DFT results

TiIn3Sc3S8 (space group R-3m, no. 166); HSE06; calculated min. direct gap 0.32 eV; calculated E_g (with SOC) 0.32 eV; calculated smallest direct gap including spin–orbit coupling (SOC) 0.32 eV